Calculations on mobile electrons in L-SbOF with HSE06 + spin-orbit coupling yield a Seebeck coefficient at 600 K and a carrier concentration of 1e+18 cm⁻³ of -637 μV K⁻¹, a Seebeck coefficient at 600 K and a carrier concentration of 1e+19 cm⁻³ of -439 μV K⁻¹, a Seebeck coefficient at 600 K and a carrier concentration of 1e+20 cm⁻³ of -248 μV K⁻¹ and a Seebeck coefficient at 600 K and a carrier concentration of 1e+21 cm⁻³ of -100 μV K⁻¹.